Calculated properties

Q: What does r2SCAN meta-GGA give for V_O + H near the interface of o-Hf0.5Zr0.5O2(100) on amorphous Al2O3 (depth in a-Al2O3 = 0.0 Å, relative to interface 1) (remark: one site in one model; shallow levels aren't counted; the passivant doesn't stay bonded at the defect; its depth differs with its charge)?
A: The lowest-energy charge state with the Fermi level at the valence-band maximum of orthorhombic Hf0.5Zr0.5O2 is 3 e and the preferred charge state with EF at the bottom of the conduction band of orthorhombic Hf0.5Zr0.5O2 is -1 e.